DFT results

## gas-phase dissociative electron attachment e⁻ + AlH2Me → AlH2 + CH3⁻
B2GP-PLYP-D3(BJ)//ωB97X-D3(BJ) results
remark: not checked against measurements
thermochemical reaction threshold ΔE(0 K): 3.48 eV

## gas-phase dissociative electron attachment e⁻ + GeMe3(NEt2) → GeMe2(NEt2)⁻ + CH3
r²SCAN-D4//ωB97X-D3(BJ) results
remark: not checked against measurements
thermochemical reaction threshold ΔE(0 K): 1.74 eV

## the gas-phase dissociative ionization e⁻ + BH2(NCO) → BH2⁺ + NCO + 2 e⁻
B2GP-PLYP-D3(BJ)//ωB97X-D3(BJ) results
remark: not checked against measurements
thermochemical reaction threshold ΔE(0 K): 14.16 eV

## ZrClBr2 + Br⁻ channel of DEA to gaseous ZrClBr3
CCSD(T)//ωB97X-D3(BJ) results
remark: not checked against measurements
thermochemical reaction threshold ΔE(0 K): 0.93 eV

## gas-phase dissociative ionization e⁻ + CF3CH2 → CH2=CF2 + F⁺ + 2 e⁻, parent molecule: 2,2,2-trifluoroethyl radical
r²SCAN-D4//ωB97X-D3(BJ) results
remark: not checked against measurements
thermochemical reaction threshold ΔE(0 K): 20.38 eV

## gas-phase ion-pair formation e⁻ + TiCpMe → TiCp⁺ + CH3⁻ + e⁻
PBE0-D3(BJ)//ωB97X-D3(BJ) results
remark: not checked against measurements
thermochemical reaction threshold ΔE(0 K): 8.48 eV

## ion-pair production in the gas phase (e + MgCl(NCO) → MgCl⁺ + NCO⁻ + e)
r²SCAN-D4//ωB97X-D3(BJ) results
remark: not checked against measurements
thermochemical reaction threshold ΔE(0 K): 8.99 eV

## the gas-phase dissociative ionization e⁻ + CH2tBu → tBu⁺ + CH2 + 2 e⁻, parent molecule: neopentyl radical
CCSD(T)//ωB97X-D3(BJ) results
remark: not checked against measurements
thermochemical reaction threshold ΔE(0 K): 10.86 eV

## gas-phase electron-impact dissociative ionization e + ZrFCl → ZrF⁺ + Cl + 2e
B2GP-PLYP-D3(BJ)//ωB97X-D3(BJ) results
remark: not checked against measurements
thermochemical reaction threshold ΔE(0 K): 11.91 eV

## electron-induced dipolar dissociation of gaseous GeBr3I into Br⁻ and GeBr2I⁺
PBE0-D3(BJ)//ωB97X-D3(BJ) results
remark: not checked against measurements
thermochemical reaction threshold ΔE(0 K): 7.66 eV

## the gas-phase ion-pair formation e⁻ + HSCH2CH2SH → CH2CH2SH⁺ (rearranged) + SH⁻ + e⁻, parent molecule: 1,2-ethanedithiol
CCSD(T)//ωB97X-D3(BJ) results
remark: not checked against measurements
thermochemical reaction threshold ΔE(0 K): 7.57 eV

## gas-phase dissociative ionization e⁻ + SiMe3I → SiMe3 + I⁺ + 2 e⁻
CCSD(T)//ωB97X-D3(BJ) results
remark: not checked against measurements
thermochemical reaction threshold ΔE(0 K): 13.73 eV

## the gas-phase dissociative ionization e⁻ + SiMeI3 → SiI3 + CH3⁺ + 2 e⁻
PBE0-D3(BJ)//ωB97X-D3(BJ) results
remark: not checked against measurements
thermochemical reaction threshold ΔE(0 K): 13.48 eV

## gas-phase dissociative electron attachment e⁻ + SiMe2(OH) → SiMe(OH)⁻ + CH3
ωB97M-V//ωB97X-D3(BJ) results
remark: not checked against measurements
thermochemical reaction threshold ΔE(0 K): 2.18 eV

## gas-phase ion-pair formation e⁻ + AlMe3(NHMe2) → AlMe2(NHMe2)⁺ + CH3⁻ + e⁻
ωB97M-V//ωB97X-D3(BJ) results
remark: not checked against measurements
thermochemical reaction threshold ΔE(0 K): 8.32 eV

## gas-phase dissociative ionization e⁻ + InBr3(py) → InBr3 + pyridine⁺ + 2 e⁻, py: pyridine
PBE0-D3(BJ)//ωB97X-D3(BJ) results
remark: not checked against measurements
thermochemical reaction threshold ΔE(0 K): 10.25 eV

## gas-phase dissociative ionization e⁻ + Te(iPr)Cl → TeCl⁺ + iPr + 2 e⁻
B2GP-PLYP-D3(BJ)//ωB97X-D3(BJ) results
remark: not checked against measurements
thermochemical reaction threshold ΔE(0 K): 10.91 eV

## gas-phase dissociative ionization e⁻ + isoprene → CH3C(CH2)CHCH⁺ (rearranged) + H + 2 e⁻, parent molecule: 2-methyl-1,3-butadiene
B2GP-PLYP-D3(BJ)//ωB97X-D3(BJ) results
remark: this method's mean absolute error is over its lab check's limit
thermochemical reaction threshold ΔE(0 K): 11.43 eV

## the gas-phase dissociative ionization e⁻ + PdOCl → PdCl⁺ + O + 2 e⁻
r²SCAN-D4//ωB97X-D3(BJ) results
remark: not checked against measurements
thermochemical reaction threshold ΔE(0 K): 12.79 eV

## gas-phase dissociative ionization e⁻ + GeMe3(NH2) → GeMe3 + NH2⁺ + 2 e⁻
CCSD(T)//ωB97X-D3(BJ) results
remark: not checked against measurements
thermochemical reaction threshold ΔE(0 K): 14.98 eV

## gas-phase ion-pair formation e⁻ + MgCpBr → MgBr⁺ + Cp⁻ + e⁻
r²SCAN-D4//ωB97X-D3(BJ) results
remark: not checked against measurements
thermochemical reaction threshold ΔE(0 K): 9.44 eV

## gas-phase ion-pair formation e⁻ + AlCl2(NEt2) → AlCl(NEt2)⁺ + Cl⁻ + e⁻
B2GP-PLYP-D3(BJ)//ωB97X-D3(BJ) results
remark: not checked against measurements
thermochemical reaction threshold ΔE(0 K): 8.01 eV

## gas-phase dissociative ionization e⁻ + NEtMe2 → CH3N(CH2)CH2CH3 + H⁺ + 2 e⁻, parent molecule: ethyldimethylamine
r²SCAN-D4//ωB97X-D3(BJ) results
thermochemical reaction threshold ΔE(0 K): 17.30 eV

## dissociative ionization of gaseous ReO2Cl3 into ReO2Cl2 + Cl⁺ + 2 e⁻ by electron impact
B2GP-PLYP-D3(BJ)//ωB97X-D3(BJ) results
remark: not checked against measurements
thermochemical reaction threshold ΔE(0 K): 15.05 eV